First-principles data

1. InAl₃P₄ [P4̄3m, cubic], Tiᵢ, atomically ordered alloy: DFT (r2SCAN) (remark: the spin is unsure; a lower state may be missing) no. of unpaired electrons for defect charge +4 0.0, no. of unpaired electrons for defect charge +3 1, no. of unpaired electrons for defect charge +2 2, no. of unpaired electrons for defect charge +1 3, μ_Ti in the PAW sphere at defect charge state q = +3 0.64 μB, μ_Ti in the PAW sphere at defect charge state q = +2 1.42 μB